First-principles data

clean TiN(100) surface, tricarbonyl(cycloheptatriene)molybdenum adsorbed on a full inhibitor layer of acetylacetone (enol) (bound by Hacac → C5H7O2* + ½ H2; 3.4 per nm²), less one molecule per cell,, 1.78 nm² cell, gas at 10 Pa by transition-state theory on optB88-vdW//r²SCAN+rVV10 (remark: not checked against measurements; with estimated vibrations) -> common logarithm of the fraction of sites occupied by the intact molecule at equilibrium at 250 °C, disregarding reactions -9.3
bare Ru(0001), tetrakis(dimethylamido)hafnium adsorbed on a full inhibitor layer of 1,3-diisopropylimidazol-2-ylidene (bound by IiPr → C9H15N2* + ½ H2; 1.9 per nm²), 1.57 nm² cell, gas at 10 Pa by transition-state theory on r²SCAN+rVV10 (remark: not checked against measurements; with estimated vibrations) -> common logarithm of the fraction of sites occupied by the intact molecule at equilibrium at 250 °C, disregarding reactions -8.7
wurtzite-structure (B4) CoO(0001) with 5.7 bridging OH per nm², standing in for the native oxide of cobalt, tricarbonyl(cycloheptatriene)molybdenum adsorbed, 1.40 nm² cell, gas at 10 Pa by transition-state theory on optB88-vdW//r²SCAN+rVV10 (remark: not checked against measurements; includes a rearrangement of the surface; the adsorbed molecule has a nearly broken bond; this method nearly closes the oxide's gap) -> common logarithm of the fraction of sites occupied by the intact molecule at equilibrium at 250 °C, disregarding reactions -0.6
amorphous HfO2 surface with 6.7 OH groups per nm² following the reaction WCl5 → WCl4* + Cl*, H2 adsorbed, 1.19 nm² cell, gas at 10 Pa by transition-state theory on r²SCAN+rVV10 (remark: not checked against measurements; one patch of a glass that a learned potential made) -> common logarithm of the fraction of sites occupied by the intact molecule at equilibrium at 250 °C, disregarding reactions -8.2
a-SiO2 (4.1 OH/nm²), tricarbonyl(trimethylenemethane)ruthenium adsorbed on a full inhibitor layer of phenylphosphonic acid (bound by PhPO3H2 + OH* → PC6H6O3* + H2O; 3.4 per nm²), less one molecule per cell,, 1.45 nm² cell, gas at 10 Pa by transition-state theory on optB88-vdW//r²SCAN+rVV10 (remark: not checked against measurements; one patch of a glass that a learned potential made; the slab has a lower form; with estimated vibrations) -> common logarithm of the fraction of sites occupied by the intact molecule at equilibrium at 250 °C, disregarding reactions -4.4
bare Cu(111) surface, bis(ethylcyclopentadienyl)ruthenium adsorbed on a full inhibitor layer of (dimethylamino)dimethyl(octyl)silane (bound by SiMe2(nOct)(NMe2) → SiC12H28N* + ½ H2; 1.3 per nm²), 1.48 nm² cell, gas at 10 Pa by transition-state theory on r²SCAN+rVV10 (remark: not checked against measurements; with estimated vibrations) -> common logarithm of the fraction of sites occupied by the intact molecule at equilibrium at 250 °C, disregarding reactions -8.0
a-Ta2O5 (4.7 OH/nm²), dicarbonyl(methylcyclopentadienyl)(nitrosyl)molybdenum adsorbed, 1.27 nm² cell, gas at 10 Pa by transition-state theory on HSE06-D3(BJ)//r²SCAN+rVV10 (remark: not checked against measurements; one patch of a glass that a learned potential made; the slab has a lower form) -> common logarithm of the fraction of sites occupied by the intact molecule at equilibrium at 250 °C, disregarding reactions -1.1
OH-terminated a-MoO3 (4.1 OH/nm²) as a model for molybdenum native oxide, bis(ethylcyclopentadienyl)ruthenium adsorbed on a full inhibitor layer of 3-hexyne (bound by hexyne + H* → C6H11*; 2.7 per nm²), less one molecule per cell,, 1.46 nm² cell, gas at 10 Pa by transition-state theory on r²SCAN+rVV10 (remark: not checked against measurements; one patch of a glass that a learned potential made; with estimated vibrations) -> common logarithm of the fraction of sites occupied by the intact molecule at equilibrium at 250 °C, disregarding reactions -7.5
bare W(110) surface, MoF6 adsorbed on a full inhibitor layer of aniline (bound by aniline → C6H6N* + ½ H2; 2.7 per nm²), less one molecule per cell,, 1.48 nm² cell, gas at 10 Pa by transition-state theory on rev-vdW-DF2//r²SCAN+rVV10 (remark: not checked against measurements; with estimated vibrations) -> common logarithm of the fraction of sites occupied by the intact molecule at equilibrium at 400 °C, disregarding reactions 0.0
hydroxylated rutile SnO2(110), with 4.7 terminal OH and 4.7 bridging OH per nm², MoO2Cl2 adsorbed on a full inhibitor layer of (dimethylamino)trimethylsilane (bound by SiMe3(NMe2) + H* → SiC3H9* + C2H7N; 2.3 per nm²), 1.29 nm² cell, gas at 10 Pa by transition-state theory on optB88-vdW//r²SCAN+rVV10 (remark: not checked against measurements; sensitive to the slab's thickness; with estimated vibrations) -> common logarithm of the fraction of sites occupied by the intact molecule at equilibrium at 400 °C, disregarding reactions -10.3
Cu2O(100) with 5.6 bridging OH per nm² (a model of copper's native oxide), carrying the product of Ru(C6H6)(chd) → C12H13Ru* + H* (by C-H scission, and then H2O leaves to the gas, taking the surface's OH with it), H2 adsorbed, 1.43 nm² cell, gas at 10 Pa by transition-state theory on HSE06-D3(BJ)//r²SCAN+rVV10 (remark: not checked against measurements; the precursor's own reaction is doubtful) -> common logarithm of the fraction of sites occupied by the intact molecule at equilibrium at 250 °C, disregarding reactions -7.7
OH- and H-passivated Si(100)-(2×1) with one of each on every dimer and the OH groups lined up on a single side of the row, tricarbonyl(trimethylenemethane)ruthenium adsorbed on a full inhibitor layer of (dimethylamino)trimethylsilane (bound by SiMe3(NMe2) + H* → SiC3H9* + C2H7N; 3.4 per nm²), 1.18 nm² cell, gas at 10 Pa by transition-state theory on optB88-vdW//r²SCAN+rVV10 (remark: not checked against measurements; with estimated vibrations) -> common logarithm of the fraction of sites occupied by the intact molecule at equilibrium at 250 °C, disregarding reactions -9.2